Simulation summary

AlSc2N3 [Immm], (001) surface, slab thickness = 18.5 Å / revPBE (remark: doubtful: it includes the strain energy of another functional's geometry) / surface energy σ 2.55 J m⁻²
Y2TaNbO8 [C2], Hf-for-Y substitution (site 1 of 2), 1 of 4 replaced / PBE0@PBE / theoretical largest energy gap near the Fermi level 3.835 eV / theoretical energy of the lowest unoccupied state relative to the highest occupied state 2.083 eV / total magnetization of the cell 1 μB / largest on-site spin moment 0.639 μB
wurtzite CdTe, (10-10) surface, slab thickness = 7.9 Å / WC (remark: doubtful: it includes the strain energy of another functional's geometry) / surface energy σ 0.30 J m⁻²
Zn4Se3Te [P3m1], Cl substituting for Se (site 1 of 3), 16.7% Cl / DFT-r2SCAN (remark: doubtful: the moment doesn't fit the electron count, so bands are partly filled on this k-mesh) / total magnetization of the cell 0.714 μB / largest on-site spin moment 0.229 μB
ZrSeTe [R3m] / PBE+D3(BJ) / formation energy -0.98 eV/atom
ZrTiO4 [I-4m2], (100) surface, slab thickness = 7.8 Å / DFT-PBEsol / surface energy σ 0.69 J m⁻²
elpasolite Cs2KScCl6, (110) surface, slab thickness = 11.7 Å / DFT-PBE / average nearest-neighbour interatomic distance 2.785 angstrom / extent of the slab's atomic coordinates along the surface normal 11.10 angstrom / minimum interatomic distance 2.422 angstrom
TaNbP2 [Cm] / DFT-PBEsol / D(E) averaged from about 0.4 eV below to about 0.4 eV above EF 0.209 states/eV per atom